Computed values

formula & system & theory & remark & E$_{ad}$ (negative = bound) [eV] \\
\hline
CH3OH adsorbed on Ru(10-15) precovered with 2.4 Me-amd per nm² & 1.69 nm² cell, Me-amd: N,N'-dimethylacetamidinate & optB88-vdW//rev-vdW-DF2 & the same calculation in rev-vdW-DF2 missed its lab check on clean surfaces & -0.78 \\